DFT results

At the PBEsol on r2SCAN geometries level, a struck Mg lattice atom in magnesium oxide in Fm-3m (individual trajectory, 184-atom cell, T = 0 K, struck atom bound to 6 O atoms and given 67.5 eV of kinetic energy, directed about 3° from [111] and 52° from the direction of a bonding partner, O atom 3.6 Å forward along the recoil axis at a lateral offset of 0.2 Å) (remark: not checked against measurements) shows a highest potential energy of any trajectory frame, referenced to the ideal crystal of 43.89 eV.